DFT results

Compound, Symmetry, System, Functional, Remark, Result
In0.5Ga0.5As(110) (clean surface), -, "surface Ga atom (bonded to 3 As, and to F of the adsorbate; 2.7 Å below the adsorbate-free surface's top heavy atom) beside reacted NF3 (split into F2N (on As) and F (on Ga and In)), 0.69 nm⁻² coverage", PBEsol ΔSCF on r2SCAN+rVV10 geometries, "its lab check passed, but had no case like this; the alloy is an ordered stand-in; other products may be lower", Ga 2p3/2 CLS relative to the substrate component 0.25 eV
amorphous In-Ga-O with In:Ga = 1:1, -, "O atom (bonded to 2 In and 2 Ga; 3.66 Å from the defect) at an O vacancy holding one H (charge +1; as H on metal; the missing O was bonded to 2 In and 2 Ga; nearest metals Ga at 1.6 Å, In at 2.2 Å, In at 2.3 Å, Ga at 2.6 Å and Ga at 3.6 Å)", HSE06 on r2SCAN geometries, such values missed their lab check; a learned potential made the glass, oxygen-17 quadrupolar coupling C_Q -2.37 MHz
zinc blende GaAs, "F-43m, #216", "substitutional Te impurity at the As site paired with a Ga-on-As antisite, charge 0, spin 1/2, about Cs symmetry, nucleus: As with 4 Ga at 2.45 to 2.46 Å, 4.1 Å from the atom with the most spin, mean of 2 alike", r2SCAN on HSE06 geometries, -, ⁷⁵As NQCC 10.5 MHz; spin density integrated over the atom's Voronoi cell 0.037 electrons
diamond cubic Si, "Fd-3m, #227", "Cu at an interstitial site paired with a substitutional Zn atom, spin magnetic moments of 2 and 1 μB in charge states +1 and 0, respectively", HISS, "the spin is unsure; from an extrapolated curve; such barriers missed their lab check, and real ones can be far lower", "classical electron trapping barrier from configuration-coordinate potential energy curves, defect charge +1 before capture 1.76 eV; classical barrier for hole capture at charge state 0 (configuration-coordinate diagram) 0.00 eV"
"hydroxylated α-Al2O3(1-102), with 4.1 terminal OH and 4.1 bridging OH per nm², after adsorbing 1.6 HCl per nm²", -, 1.22 nm² surface cell, r2SCAN+rVV10, the starting surface has a lower form, valence-band maximum (VBM) of the upper half-slab on the absolute vacuum scale -6.85 eV; vacuum-referenced CBM projected on the upper half of the slab -1.44 eV
monoclinic HfO2, -, "substitutional Nb impurity at the Hf site paired with a substitutional In impurity at the Hf site, lowest-energy structure taken separately for each charge", DD-r2SCAN, not checked against measurements, "V_rel (q = -1, E_F = VBM) 3.1 Å³; charge-state -1 relaxation volume, Fermi level pinned to the conduction band edge 1.9 Å³"
HfZrO4, "Pc, #7", "H at an interstitial site paired with an O-site vacancy, at an O site coordinated by 2 Hf and 1 Zr (mean distance 2.11 Å), magnetic moment 1 μB in charge state +2 and 0 μB in charge state +1, metastable configuration in charge state +1", r2SCAN + one-dimensional multiphonon theory with HSE06 coupling, "one charge is never the lowest (negative U); the pair isn't bound at some charges; other routes probably dominate; near or past the s-wave limit, so it only shows fast capture; such values missed their lab check badly, and real capture can be far faster", direct MPE electron capture cross section at 300 K (initial charge +2) 7.4e-14 cm²
hexagonal La2O3, P-3m1, "Ge on La's site next to interstitial O, charge +2, spin 1/2, about C1 symmetry, nucleus: O with 1 O at 1.32 Å and 3 La at 2.58 to 3.27 Å, part of the defect and with the most spin", HSE06 hybrid DFT, -, ¹⁷O isotropic hyperfine coupling constant -44.0 MHz; ¹⁷O anisotropic HFCC A_aniso (A∥ = A_iso + 2A_aniso) -95.3 MHz; ¹⁷O C_Q 16.4 MHz; quadrupole asymmetry parameter 0.73; spin density integrated over the atom's Voronoi cell 0.535 electrons; local s-channel spin population (PAW-sphere projection) 0.009 electrons
amorphous indium gallium zinc oxide with an atomic ratio of In:Ga:Zn = 2:3:1, -, "In atom (bonded to 5 O; to 6 O without the defect; 2.50 Å from the defect) at an O vacancy holding one H (charge +1; as H on metal; the missing O was bonded to 2 In and 2 Ga; nearest metals In at 2.1 Å, Ga at 2.2 Å, Ga at 2.4 Å, In at 2.5 Å and Zn at 2.9 Å)", r2SCAN meta-GGA, "such values missed their lab check, which had only other elements; a learned potential made the glass", ¹¹⁵In quadrupole coupling C_Q (eQV_zz/h) -256 MHz; η (EFG) 0.64
diffusion of the Si vacancy along the coincidence interface of tetragonal WSi2(110) with N-terminated TiN(111), -, "periodic interface cell with 4:9 surface cells, 0.2° between the lattices, TiN strain 1.2% × 0.4%", DFT (PBEsol), the same calculation in r2SCAN missed its lab check; an idealized interface, "ΔE_seg (reference: same defect in bulk WSi2, negative = segregation favored) -0.48 eV"
wurtzite AlN, "P6_3mc, #186", "substitutional Ti impurity at the Al site paired with a substitutional Mg impurity at the Al site, charge +1, spin 1/2, about Cs symmetry, nucleus: Ti with 4 N at 1.88 to 1.93 Å, part of the defect, 4.99 Å from the atom with the most spin", PBEsol on HSE06 geometries, -, spin density integrated over the atom's Voronoi cell 0.002 electrons
alpha-quartz SiO2, -, "substitutional Sn impurity at the Si site paired with a substitutional Sn impurity at the Si site, -1 charge state, S = 1/2, symmetry close to C1", HSE06 hybrid DFT, "a lower, rearranged state exists", total spin population on the O atoms 0.61 electrons; total spin population on the Si atoms 0.01 electrons; total spin population on the Sn atoms 0.38 electrons
amorphous Ga-Zn-O with Ga:Zn = 1:5, -, "Zn atom (neighbours O at 1.91, 1.99 and 2.05 Å; H at 1.69 Å; nearest metal Ga at 2.89 Å; 1.69 Å from the defect) at an O vacancy holding one H (charge -1; as H on metal; the missing O was bonded to 1 Ga and 3 Zn; nearest metals Ga at 1.6 Å, Zn at 1.7 Å, Zn at 2.1 Å, Zn at 2.2 Å and Zn at 3.0 Å)", HSE06 on r2SCAN geometries, "such values missed their lab check; a learned potential made the glass; it may ionize in a larger cell; metals trap two of the electrons, and in HSE06 such forms are almost never as stable as charge +1", ⁶⁷Zn quadrupole coupling constant (C_Q) -17.1 MHz; η (EFG) 0.80
Ag diffusion along the coincidence interface of Cu(111) with bcc Ta(110), -, "domain matching at 14:10 surface unit cells, 10.2° twist, Ta carrying strains of 3.1% and -2.7%", RPBE, the same calculation in r2SCAN missed its lab check; an idealized interface, energy of substitutional Ag relative to the lowest-energy Ag configuration there 0.00 eV; excess energy of the Ag_Cu–V_Cu defect complex over the most favorable Ag state there 0.50 eV
Si-on-Ni substitution at the coincidence heterointerface of Pnma NiSi(010) and WC-prototype TaN(0001) with Ta termination, -, "antisite coverage of 1 per 1.42 nm², lattice matching 5:19 (surface cells), θ = 7.4°, ε(TaN) = 3.5%, -3%", r2SCAN meta-GGA, "this method missed its lab check; an idealized interface, with no sites tried inside the TaN; the host has moments that may be an artifact; the conductor would break within itself first", "Rice–Wang ΔW_sep per antisite atom (TaN fracture surface, < 0 embrittling) -0.22 eV; change in the work of separation per unit area, antisite atom on the TaN fracture surface -0.02 J/m^2"
reaction Ir(acac)(CO)2* + O* → Ir(CH3C(O)CC(CH3)O)(CO)2* + OH* on Ir(111) precovered with 7.4 O per nm², -, "1.61 nm² cell, acac: acetylacetonate", harmonic transition-state theory on rev-vdW-DF2, "this method missed its lab check on clean surfaces' barriers; the barrier may be far too high, as the path may not begin at the reactant's lowest pose; may be too fast, as any rise to the separated fragments isn't counted", "200 °C forward rate constant per site at unit coverages, log10(k/s⁻¹) -8.7; 300 °C forward rate constant per site at unit coverages, log10(k/s⁻¹) -5.2; 400 °C forward rate constant per site at unit coverages, log10(k/s⁻¹) -2.7"
aqueous cleavage of the Si-N bond of Si(OPO(OH)2)(OH)2-NHSiH3 (a cluster model of nitride in phosphoric acid) by F⁻ with NH4⁺, -, "associative mechanism, 3 additional explicit waters, preformed etchant complex at 1 mol/L", ωB97M-V/SMD//B3LYP-D4, "this method missed its lab check; the change with temperature is unreliable; a deeper minimum may come first, from which it would be higher; ωB97M-V's Si-N barriers are far below those from measured etch rates", Gibbs free energy barrier at 80 °C (largest rise from the reactants or any preceding minimum) 38.3 kJ mol⁻¹; decadic logarithm of the Eyring–Polanyi rate per bond in s⁻¹ at 80 °C with the pre-formed etchant complex at 1 mol dm⁻³ 7.2
Cu2O(111) (clean surface), -, "surface O atom (bonded to Cu, and to C of the adsorbate; 1.3 Å above the adsorbate-free surface's top heavy atom) beside reacted 1,3-dimethylimidazol-2-ylidene (turned into C5H8N2O (with O from the slab, with no bond to the surface)), 0.81 nm⁻² coverage", r2SCAN ΔSCF on r2SCAN+rVV10 geometries, "its lab check passed, but had no case like this; another termination may be more stable; the surface is metastable, as it has a lower form; includes a rearrangement of the slab; other products may be lower", "O 1s BE (vs. E_vac of the adsorbate-free surface, one-point calibration to experiment) 537.38 eV; O 1s CLS relative to the substrate component 1.65 eV; initial-state contribution to the O 1s core-level shift relative to the substrate peak 0.06 eV; ΔBE_final(O 1s) vs. substrate peak 1.59 eV"
3-atom Sb nanocluster on β-Si3N4(10-10) whose surface holds 4.5 NH2 and 4.5 NH per nm², -, "minimum-energy configuration found, non-reacted with the surface", DFT (PBEsol), the same calculation in r2SCAN+rVV10 missed its lab check; may include a change of the surface itself, "single-atom removal energy, referenced to an isolated adatom on the surface 2.47 eV"
4H-SiC, -, "C-site vacancy paired with a substitutional O impurity at the C site, C_h–C_k site pair, M(q = +3) = 1 μ_B, M(q = +2) = 0 μ_B", DD-r2SCAN + one-dimensional multiphonon theory with HSE06 coupling, "one charge is never the lowest (negative U); the pair isn't bound at some charges; the repulsion is overstated; such values missed their lab check badly, and real capture can be far faster", "direct nonradiative multiphonon hole capture cross section at T = 300 K, initial charge state +2 5.6e-20 cm²"
gas-phase ion-pair formation e⁻ + CrO2(OH)(OiPr) → CrO(OH)(OiPr)⁺ + O⁻ + e⁻, -, -, r2SCAN-D4//ωB97X-D3(BJ), not checked against measurements; the double hybrid and the other functionals disagree, thermochemical threshold E_th(0 K) 11.84 eV
hexagonal TaN, "P-62m, #189", "C at an interstitial site, another low site, C takes a site of N and pushes that atom out, C next to 5 Ta, host N displaced off the lattice sites, 0.02 Å from the nearest ideal N site, displaced host atom 3.7 Å away", r2SCAN meta-GGA, -, shortest carbon-tantalum distance 2.07 angstrom
upward diffusion of subsurface oxygen at the Co/Si-terminated (100) facet of CoSi, -, "O coverage 10.3 atoms/nm² (8 per cell), most weakly bound atom moving from its most stable subsurface site (depth ≤ 2.15 Å) to its most stable surface site, the rest staying adsorbed", RPBE on rescaled rev-vdW-DF2 geometries, not checked against measurements; the highest saddle may be that of a move along the surface; the saddle leads to a state with another adatom moved, overall electronic energy barrier (w/o ZPVE) 0.27 eV
bare TiN(100), -, "O atom (bonded to C and Si, and to Ti of the surface; O-C 1.42 Å, O-Si 1.78 Å, O-surface Ti 2.10 Å; one of 2 alike) of intact adsorbed Si(OEt)4, coverage 0.86 per nm²", RPBE ΔSCF on r2SCAN+rVV10 geometries, not checked against measurements; the hole is probably overscreened in this small cell, "core-level O 1s binding-energy shift (relative to O bonded to C and Si in gaseous Si(OEt)4, after adding the adsorbate-free surface's work function) -2.05 eV"